hydroxylated monoclinic ZrO2(-111), with 4.5 bridging OH per nm², band of the rock of CH3 bonded to Si (mixed with the antisymmetric Si-C stretch of CH3 bonded to Si; the 2nd highest in wavenumber of 3 such; 2 modes per cell) at the reacting site after the step O-H* + SiMe3(NMe2) → O-SiMe3* + HNMe2, 1.3 nm² cell by r2SCAN+rVV10 (remark: the product may have lower forms) → band composition (share of the assigned motion) 64 %
amorphous SiO2 with 4.1 OH/nm², band of the skeletal bend at N bonded to two C and Hf (mixed with the torsion of CH3 bonded to N; torsion of CH3 bonded to C; one mode per cell) at the reacting site before the step O-H* + O-Hf(NEtMe)3* → (O)2Hf(NEtMe)2* + HNEtMe (earlier: Hf(NEtMe)4 binds at O-H and loses NEtMe as HNEtMe), cell area 1.5 nm² by r2SCAN+rVV10 (remark: one small patch, and a learned potential made the glass; less sure, as it couples to atoms that were held) → band composition (share of the assigned motion) 27 %
(2×1) reconstruction of clean Si(001), band of the twist of SiH2 bonded to Ge and Si (mixed with the rock of SiH3 bonded to Si; one mode per cell) at the reacting site after the step Si2H6(g) → Si2H5* + H* (at neighbouring atoms of two dimers in one row (bare Si and bare Ge)), cell area 2.4 nm² by r2SCAN+rVV10 (remark: the product may have lower forms) → band composition (share of the assigned motion) 60 %
hydroxylated α-Al2O3(0001) slab bearing 15.3 bridging OH per square nanometer of surface, band of the skeletal bend at CH bonded to two C and Hf (mixed with the skeletal bend at Hf bonded to six C and four O; bend of CH bonded to two C and Hf; the higher in wavenumber of 2 such; one mode per cell) at the reacting site after the step O-H* + Hf(MeCp)2Me(OMe) → O-Hf(MeCp)2(OMe)* + CH4, cell area 1.4 nm² by r2SCAN+rVV10 (remark: the product may have lower forms) → band composition (share of the assigned motion) 54 %
AlN(10-10), with one NH2 on each top Al and one H on each top N, band of the rock of NH2 bonded to Al (mixed with the wag of NH2 bonded to Al; bend of NH bonded to Al and Hf; the lower in wavenumber of 2 such; one mode per cell) at the reacting site after the step N-H* + Hf(NMe2)4 → N-Hf(NMe2)3* + HNMe2, 0.9 nm² cell by r2SCAN+rVV10 (remark: noisy force constants; the product may have lower forms; less sure, as it couples to atoms that were held) → band composition (share of the assigned motion) 48 %
β-Si3N4(0001) with NH2 and NH coverages of 6.0 and 6.0 nm⁻², band of the twist of NH2 bonded to Hf and Si (mixed with the wag of NH2 bonded to Hf and Si; 2 modes per cell) at the reacting site before the step N-HfCl3* + NH3 → N-HfCl2(NH2)* + HCl (earlier: HfCl4 binds at N-H and loses Cl as HCl), cell area 1.5 nm² by r2SCAN+rVV10 → band composition (share of the assigned motion) 67 %
fully passivated Ge(100)-2×1 with one OH on each dimer atom along one side of the row and one H on each along the other, band of the antisymmetric deformation of CH3 bonded to C (mixed with the scissor of CH2 bonded to C and N; 6 modes per cell) at the reacting site after the step O-H* + Hf(NEtMe)4 → O-Hf(NEtMe)3* + HNEtMe, cell area 1.3 nm² by r2SCAN+rVV10 (remark: the product may have lower forms) → band composition (share of the assigned motion) 72 %
clean Si0.25Ge0.75(001)-2×1, band of the rock of GeH3 bonded to Si (mixed with the motion of the slab's own bonds; 2 modes per cell) at the reacting site after the step GeH4(g) → GeH3* + H* (at the two atoms of one dimer (bare Si and bare Si)), cell area 2.5 nm² by r2SCAN+rVV10 (remark: the product may have lower forms) → band composition (share of the assigned motion) 69 %
hydroxylated m-HfO2(-111) surface (OH coverage: 2.3 nm⁻² terminal, 2.3 nm⁻² bridging), band of the Hf-O stretch of OH bonded to two Hf (mixed with the skeletal bend at Hf bonded to three Cl and three O; one mode per cell) at the reacting site before the step O-H* + O-HfCl3* → (O)2HfCl2* + HCl (earlier: HfCl4 binds at O-H and loses Cl as HCl), cell area 1.3 nm² by r2SCAN+rVV10 (remark: less sure, as it couples to atoms that were held) → band composition (share of the assigned motion) 44 %
sphalerite-type ZnS(110) with a 2:1 mix of molecular and dissociated (SH + H) H2S, totaling one molecule per surface Zn, band of the wag of SH2 bonded to Zn (the lower in wavenumber of 2 such; 3 modes per cell), cell area 1.2 nm² by r2SCAN+rVV10 → band composition (share of the assigned motion) 77 %
fluorinated wurtzite ZnO(10-10), with 11.9 F per nm², band of the antisymmetric Zn-F stretch of F bonded to three Zn (mixed with the skeletal bend at Zn bonded to four F and O; skeletal bend at Zn bonded to two F and two O; 12 modes per cell), cell area 1.3 nm² by r2SCAN+rVV10 (remark: less sure, as it couples to atoms that were held) → band composition (share of the assigned motion) 42 %
bare Cu(111) surface, band of the skeletal bend at NH bonded to C and two Cu (mixed with the bend of NH bonded to C and two Cu; one mode per cell) at the reacting site after the step aniline → NHPh* + H* (aniline dissociates at a bond to H), cell area 0.9 nm² by r2SCAN+rVV10 (remark: the product may have lower forms) → band composition (share of the assigned motion) 32 %
4H-SiC(11-20) with adsorbed H covering the rest of the surface, band of the bend of SiH bonded to three C (the highest in wavenumber of 3 such; one mode per cell) at the reacting site after the step SiH4(g) → SiH3* + H* (at two bonded surface atoms (bare Si and bare C)), cell area 1.1 nm² by r2SCAN+rVV10 (remark: the product may have lower forms) → band composition (share of the assigned motion) 66 %